Calculated properties

compound	symmetry	system	functional	remark	result	experiment
Sr2Pt3AuGa4	P-4m2	+1% (001) biaxial strain	LAK	-	electronic density of states near the Fermi level (within about 0.2 eV) 0.454 states/eV per atom	-
AuSbAs	P213	at 1 GPa	HSE12s	-	calculated band-gap energy 0.00 eV	-
HfPt2Se3Te3	P31m	-	r²SCAN	doubtful: it includes the strain energy of another functional's geometry	ΔEf -0.64 eV atom⁻¹	-
A15 Nb3Sn	Pm-3n	+2.4% uniaxial strain along [001]	HISS	-	calculated band-gap energy 0.00 eV	unstrained Nb3Sn (A15, Pm-3n): band gap = 0 eV (a metal, no gap)
InGa2TeSe2	-	atomically thin sheet, +3% in-plane uniaxial strain perpendicular to the shortest lattice vector, other dimensions fixed	r²SCAN	-	nearest-neighbor distance averaged over all atoms 2.551 Å; thickness between the outermost atoms 5.244 Å; shortest Te nearest-neighbour distance 2.646 Å; maximum first-shell bond length around tellurium 2.812 Å	-
Ge3S2Te4	P3m1	at 2 GPa	N12-SX	-	calculated band-gap energy 0.00 eV	-
Ni7CuIn4	P-6m2	-	r²SCAN	-	a 4.277 Å; unit cell dimension c 10.44 Å; mass density 9.370 g/cc; nearest-neighbor distance averaged over all atoms 2.514 Å	-
LuMnOTe2	C2/m	-	r²SCAN	-	magnetic moment per atom 0.82 μB per atom	-
La2ZnPtO6	C2/m	-	HSE06	doubtful	CBM effective mass 1.04 m_e	-
ZnAl4As4Te	R3m	at the lattice parameters of ZnAl4As4Se	PBEsol	-	calculated Eg^dir 1.491 eV	-
Ti2CoNiSi2	R3m	(0001) in-plane biaxial strain of +3%, no out-of-plane cell relaxation	r²SCAN	-	elastic strain energy 26.61 meV per atom; mean in-plane stress (negative in compression) 9.178 GPa	-
CoFe3Ni4	P4/mmm	-	r²SCAN	-	magnetic moment per atom 1.65 μB per atom	-
BaSrZrTaO6	P4/nmm	-	PBEsol	-	ΔEf -3.17 eV atom⁻¹	-
TiRuBi2O8	Amm2	-	PBEsol+DMFT	-	largest paramagnetic-state d-shell local moment at long times 0.499 μB; maximum short-time (τ = 0) d-shell moment 1.753 μB; m*/m_band 1.285	-
SrGeTe2	P4/mmm	on the lattice of CaGeTe2	LDA	doubtful: the result may have an error that comes from the set-up or the analysis	CBM effective mass 0.11 m_e	-
Fe3Ir	P4/mmm	+3.6% (001) biaxial strain	HSE06	-	magnetic moment per atom 2.53 μB per atom	-
Eu3SnZnTe5	R3m	-	PBEsol	doubtful	electronic density of states near the Fermi level (within about 0.2 eV) 1.325 states/eV per atom	-
TiFeNiZn	F-43m	-	mBEEF	-	electronic density of states near the Fermi level (within about 0.2 eV) 0.226 states/eV per atom; mean Fermi velocity ⟨vF⟩ 2.373 10⁵ m/s	-
ordered In2Si0.5Ge0.5S5	P1	-	PBEsol	-	mean atomic volume 27.0 Å3/atom	-
Ag2SiS3	P21/c	+2% uniaxial strain along [010]	PBEsol	-	CBM effective mass 0.23 m_e	-
Y2ScAlO6	R-3	[0001] axis strained uniaxially by -0.8%	PBEsol	-	mean atomic volume 11.2 Å3/atom	-
ordered WSSe0.5Te0.5	P3m1	(0001) in-plane biaxial strain of -3%, no out-of-plane cell relaxation	rev-vdW-DF2	-	elastic strain energy 30.02 meV per atom; mean in-plane stress (negative in compression) -8.331 GPa	-
Cr3As2O8	P-1	-	HSE06	not the ground state	magnetic moment per atom 0.92 μB per atom	-
Zr6RuGa2	P-62m	-	OFR2	-	electronic density of states near the Fermi level (within about 0.2 eV) 1.007 states/eV per atom	-
Mg2RuIn	P63/mmc	-	TM	-	mean atomic volume 19.1 Å3/atom	-
Y6PbGe3Si4	P1	-4.5% (001) biaxial strain	PBEsol	-	electronic density of states near the Fermi level (within about 0.4 eV) 0.407 states/eV per atom; elastic strain energy 53.96 meV per atom; mean in-plane stress (negative in compression) -9.549 GPa	-
RuIrNi3Al5	Cm	-	PBEsol	-	ΔEf -0.56 eV atom⁻¹	-
V2CrMo	P4/mmm	at the lattice parameters of V2CrMn	LDA	-	magnetic moment per atom 0.00 μB per atom	-
Ti2SiN	R-3m	at the lattice parameters of Ti2GeN	rev-vdW-DF2	-	electronic density of states near the Fermi level (within about 0.2 eV) 0.723 states/eV per atom; mean Fermi velocity ⟨vF⟩ 3.792 10⁵ m/s	-
YLu2Sc3Pd6	Immm	ε = +1% along [001], all other strain components zero	HSE06	-	electronic density of states near the Fermi level (within about 0.4 eV) 0.506 states/eV per atom; elastic strain energy 0.948 meV per atom; uniaxial stress (+ tensile, − compressive) 1.500 GPa	-
HfOSe	P4/nmm	-1.5% (110) biaxial strain	HSE06	-	a 3.603 Å; unit cell dimension c 6.540 Å; mass density 10.70 g/cc; nearest-neighbor distance averaged over all atoms 2.378 Å; shortest Se nearest-neighbour distance 2.794 Å; maximum first-shell bond length around selenium 3.084 Å	-
Fe2CoNi9	P4/mmm	-	PBEsol	-	electronic density of states near the Fermi level (within about 0.4 eV) 1.093 states/eV per atom; spin polarization ratio near the Fermi energy -66.34 %; largest atomic spin magnetic moment 2.780 μB; magnetocrystalline anisotropy K per atom (K > 0 for an easy axis) -0.037 meV per atom; E_MCA/V (easy axis positive) -0.558 MJ/m³; orbital moment of the most magnetic element 0.053 μB	-